formula & symmetry & case & method & remark & result & measured \\
\hline
Ca₂Au₂Zn & P4/mbm & - & PBEsol+D3 & - & calculated band gap 0.00 eV & - \\
YIrSi & Pnma & (010) surface, 6.3 Å film & DFT-r2SCAN & - & density of states within about 0.2 eV of the Fermi energy 0.534 states/eV per atom & - \\
Nb₅Mo₄Fe & P4/mmm & - & DFT-HSE06 & - & calculated band gap 0.00 eV & - \\
ScPdIn₂ & Cmcm & (001)-oriented surface, 14.5 Å film & HSE12s & - & calculated band gap 0.00 eV & - \\
chalcopyrite-type ZnSiP₂ & - & Na-on-Zn substitution, 1 in 8 & GAM & - & substitution energy E_sub 1.76 eV & - \\
CuIn & P6/mmm & - & TM & doubtful: it includes the strain energy of another functional's geometry & formation energy from the elements -0.01 eV/atom & - \\
Zn6Te5S & P31m & - & Stillinger-Weber (force field) & - & transverse sound velocity v_t of the polycrystalline aggregate 2.138 km s⁻¹; Debye temperature Θ_D from the average sound velocity 238.7 K & - \\
Mo4SSe4Te3 & Cm & neutral S-on-Mo antisite (next to 2 Se and 4 Te), 24-atom cell & r2SCAN+rVV10 & - & calculated E_LUMO − E_HOMO 0.000 eV & - \\
Fr2Ni3S4 & Fmmm & neutral Ni vacancy (site 1 of 2), 36-atom cell & DFT-r2SCAN & - & total magnetization of the cell 2 Bohr magnetons; maximum local spin moment 0.227 Bohr magnetons & - \\
YScTaNbO₈ & P2 & - & DFT-PBEsol & - & effective mass of electrons 2.14 m₀ & - \\
Ca₆Mg₂N & Fm-3m & (111)-oriented surface, 11.8 Å film & HSEsol & - & work function 3.40 eV & - \\
Sc₂MnC₂ & C2/m & (010)-oriented surface, 9.3 Å film & DFT-r2SCAN & - & γ_surf 1.51 J/m^2 & - \\
In₂Te & P-3m1 & - & SevenNet-l3i5 (machine-learned potential) & doubtful: it relaxed to a cell whose proportions differ from the given one's by over 8% & formation energy from the elements -0.22 eV/atom & In2Te (phase not stated): formation enthalpy -19 kcal/mol (298 K) \\
Ag₇Cu₂ & C2/m & neutral Cu-on-Ag antisite (site 2 of 4), 27-atom cell, Cu-rich & PET-OMAD-S (machine-learned potential) & - & formation energy E_f 0.27 eV & - \\
SrCaPtAu & F-43m & (110) surface, 5.1 Å film & TM & doubtful & density of states within about 0.2 eV of the Fermi energy 0.436 states/eV per atom & - \\
LiRh₄GaO₈ & F-43m & neutral Rh-on-Ga antisite, 56-atom cell, from the pure elements & DFT-PBEsol & - & formation energy E_f 4.08 eV & - \\
ordered Ga₀.₂Al₀.₈As₀.₄Sb₀.₆ & I-4m2 & Zn-on-Ga substitution, 1 in 5 & DFT-PBEsol & - & calculated widest band gap in the vicinity of the Fermi level 1.055 eV; calculated E_LUMO − E_HOMO 0.000 eV & - \\
ordered Ta₀.₈₇₅Nb₀.₁₂₅ & I4/mmm & (100)-oriented surface, 9.3 Å film & DFT-r2SCAN & - & γ_surf 2.52 J/m^2 & - \\
ordered ScP₀.₅As₀.₅ & P6₃/mmc & - & DFT (LDA) & - & density of states within about 0.4 eV of the Fermi energy 0.197 states/eV per atom & - \\
SrLaGa2 & P21/m & (010) surface, 8.7 Å film & MACE-MPA-0 (machine-learned potential) & - & γ_surf 0.68 J/m^2 & - \\
La₂NiGa₆ & Fm-3m & (111)-oriented surface, 5.1 Å film & PBEsol+DMFT & - & maximum long-time d-shell magnetic moment in the paramagnetic phase 0.104 Bohr magnetons; maximum instantaneous local moment of a d shell 0.985 Bohr magnetons; ratio of the quasiparticle effective mass to the band mass 1.082 & - \\
SnZnS₂ & - & In-on-Zn substitution in a sheet, 1 in 8 & DFT-PBEsol & - & total magnetization of the cell 1 Bohr magnetons; maximum local spin moment 0.132 Bohr magnetons & - \\
Ga8P7As & P3m1 & Zn substituting for Ga (site 6 of 8), 1 in 24 & DFT-r2SCAN & - & substitution energy E_sub 0.85 eV & - \\
ScCu2Al3 & P6/mmm & - & DFT-PBEsol & - & density of states within about 0.4 eV of the Fermi energy 0.319 states/eV per atom & - \\
Y₆NiSi₂ & P-62m & - & DFT-PBEsol & - & bulk modulus B 68 GPa & - \\
ordered Ga₀.₄Al₀.₆ & R-3m & Pb-on-Al substitution (next to 6 Al and 6 Ga), 1 in 21 & mBEEF & - & density of states within about 0.4 eV of the Fermi energy 0.363 states/eV per atom & - \\
BiNbO₄ & I4₁/a & (001)-oriented surface, 8.4 Å film & MACE-MPA-0 (machine-learned potential) & - & γ_surf 0.43 J/m^2 & - \\
CsCl-type ScAg & - & (110)-oriented surface, 7.2 Å film & DFT (LDA) & doubtful: it includes the strain energy of another functional's geometry & γ_surf 1.51 J/m^2 & - \\
CrPdP & P-62m & - & DFT-r2SCAN & - & density of states within about 0.2 eV of the Fermi energy 0.223 states/eV per atom; degree of spin polarisation around E_F -2.11 %; maximum local spin moment 3.372 Bohr magnetons & - \\
V₆IrGa & Pm-3 & neutral vanadium vacancy, 32-atom cell & DFT-HSE06 & - & density of states within about 0.4 eV of the Fermi energy 0.644 states/eV per atom & - \\
HfFeNiSi₂ & I-4m2 & - & PET-OMat-S (machine-learned potential) & - & lowest zone-center optical phonon frequency (negative if imaginary) 125.6 cm^-1 & - \\
NbTi₂Te₆ & C2/m & - & MS-PBEl & - & density of states within about 0.2 eV of the Fermi energy 0.544 states/eV per atom & - \\